* demicheleite-(Br) (BiSBr), -2.4% [001] uniaxial strain: PET-OMAD-S+D3(BJ) (machine-learned potential) energy relative to the unstrained cell 1.569 meV/atom, uniaxial stress, positive in tension -0.848 GPa
* Cd2STe (No. 8), (010) plane strained biaxially by +2%: Stillinger-Weber (force field) energy relative to the unstrained cell 6.837 meV/atom, mean in-plane stress, positive in tension 1.846 GPa